We ran GGA-PBEsol on a neutral Zn vacancy (site 3 of 3) in Hf6CuZn5 [C2/m] (24-atom cell) and found that its density of states N(E) averaged over approximately EF ± 0.4 eV is 0.812 states/eV per atom. We ran SG4 on monoclinic S2 Ta2 Te4 W1 [Cm] and found that its density of states N(E) averaged over approximately EF ± 0.4 eV is 0.308 states/eV per atom. When a neutral yttrium vacancy (V_Y) (site 1 of 3) in tetragonal Al4 Pd1 Y5 [P4/mmm] (40 atoms per supercell) is calculated with GGA-PBEsol, the density of states N(E) averaged over approximately EF ± 0.4 eV is 0.573 states/eV per atom. We ran GGA-PBEsol on tetragonal Ag1 Pt3 Zn2 [P4/mmm] and found that its density of states N(E) averaged over approximately EF ± 0.4 eV is 0.308 states/eV per atom.